DFT results

With PBEsol, we obtain for cubic EuNbO<sub>3</sub> a largest atomic spin magnetic moment of 6.611 μ_B.

Calculations on stannite-type Cu<sub>2</sub>FeSnSe<sub>4</sub> (under biaxial strain of +1% in the (001) plane) with HSE03 yield a largest atomic spin magnetic moment of 3.347 μ_B.

With MS2, we obtain for Hf<sub>3</sub>Co<sub>3</sub>Ge<sub>2</sub>Si (P-62m) (remark: doubtful) a largest atomic spin magnetic moment of 1.043 μ_B.

With PBE+U, we obtain for Cs<sub>2</sub>SrCo<sub>2</sub>F<sub>8</sub> (R-3m) a largest atomic spin magnetic moment of 2.740 μ_B.

Calculations on VMn<sub>2</sub>Rh<sub>3</sub>Ge<sub>3</sub> (Ima2) with PBE yield a largest atomic spin magnetic moment of 3.580 μ_B.

With r2SCAN, we obtain for double perovskite Ca<sub>2</sub>CoOsO<sub>6</sub> a largest atomic spin magnetic moment of 1.730 μ_B.

Calculations on LiMnRhO4 (Imma) (+1% uniaxial strain along [100]) with PBE+U yield a largest atomic spin magnetic moment of 3.054 μ_B.

Calculations on CuBiF4 (Cmmm) with r2SCAN yield a largest atomic spin magnetic moment of 0.085 μ_B.